Computed values

At the r2SCAN level, Nb4TaN5 (P-6m2) ((11-20)-plane biaxial strain: -2.4%) shows a density of states within about 0.2 eV of the Fermi energy of 0.070 states/eV per atom and an average in-plane stress (tensile positive) of -19.36 GPa.
At the MACE-MPA-0+D3(BJ) (machine-learned potential) level, AgNa2InO2 (I4mm) shows a bulk modulus K of 41 GPa.
According to rVV10, NbN (niobium nitride) (Fm-3m) (cell parameters taken from ZrN) has a density of states within about 0.2 eV of the Fermi energy of 0.622 states/eV per atom.
According to WC, Nb7MoN8 (P2/m) has a ΔEf of -1.26 eV/atom.
At the PBEsol level, AgCd2AlS4 (Pmn21) (+3% biaxial strain in the (001) plane, other dimensions held) shows a ⟨dNN⟩ of 2.392 Å, a shortest S–neighbor distance in the first coordination shell of 2.286 Å and a longest S–neighbour distance in the first coordination sphere of 2.616 Å.
At the MACE-MPA-0 (machine-learned potential) level, Zn6MgO7 (C2/m) (remark: without LO-TO splitting) shows a highest Γ-point phonon frequency of 514 1/cm.
According to SevenNet-0 (machine-learned potential), NiFeF4 (Cmmm) has a GH of 28.95 GPa and a Hill Young's modulus EH of 79.96 GPa.
According to HSE06, a 2D form of CdMgCl4 (+1% in-plane uniaxial strain perpendicular to the shortest lattice vector) has an E_vac − E_VBM of 8.81 eV.
According to r2SCAN, ZnCu6Mg (P4/mmm) has a density of states within about 0.2 eV of the Fermi energy of 0.275 states/eV per atom.
According to PBEsol, B2 iron monosilicide has an average volume per atom of 10.2 Å3/atom.
According to rSCAN, SnSiO4 (P21) has an average volume per atom of 17.8 Å3/atom.
According to PBE+D3(BJ), WReS2Se2 (P3m1) has an average volume per atom of 18.3 Å3/atom.